Sr3Sc2P4 [C2/c]
functional: r2SCAN
formation energy from the elements: -1.41 eV/atom

Bi2GaSnTe6 [P21/m, monoclinic]
functional: r²SCAN+rVV10
atomic volume: 33.3 Å³ per atom

ferric arsenate [I41md, tetragonal]
functional: r²SCAN+U
volumetric mass density: 5.47 g/cc
energy above the lowest-energy combination of other phases: 61 meV atom⁻¹
measured: FeAsO4 (monoclinic, P21/c): density 4.32 g/cm³ (single crystal, specific gravity)

Cu4WSe5 [I4/mmm, tetragonal]
functional: r²SCAN+rVV10
volumetric mass density: 7.35 g/cc
energy above the lowest-energy combination of other phases: 260 meV atom⁻¹
E_coh per atom: 3.90 eV/atom
density of states at the Fermi level: 0.55 per eV per atom

VCo3Pd2 [C2/m, monoclinic]
functional: r2SCAN
remark: the magnetic order is undecided
largest local moment: 1.98 Bohr magnetons
magnetisation μ_0M: 0.00 T
Fermi-level spin polarization magnitude: 0.00 %

HgThMoSe6 [P-62c, hexagonal]
functional: r²SCAN+rVV10
formation energy from the elements: -0.64 eV/atom

Ca5P3 [Cmcm, orthorhombic]
functional: r²SCAN+rVV10
atomic volume: 33.0 Å³ per atom

La2Fe4AlSi3 [Amm2, orthorhombic]
functional: r2SCAN
shear modulus: 51 GPa
modulus of elasticity in tension: 129 GPa